Calculated properties

We ran HSE06 on Sr4PBr5 (C2/m) and found that its lattice constant a is 19.34 Å, its lattice constant b is 4.498 Å, its lattice constant c is 8.751 Å, its density is 3.548 g/cm³, its mean distance to the nearest neighbour is 3.069 Å and its β of the conventional cell is 106.2 °.

When In₆Al₂N₅P₃ (#1) is calculated with r2SCAN, the lattice constant a is 3.705 Å, the lattice constant b is 7.074 Å and the lattice constant c is 11.29 Å.